Computed values

Task: estimate the LAK result for ScPb3Se4 (Pm-3m, #221) (remark: doubtful: it includes the strain energy of another functional's geometry).
Answer: ΔH_mix relative to ScSe (Fm-3m) and PbSe (Fm-3m) 163.7 meV atom⁻¹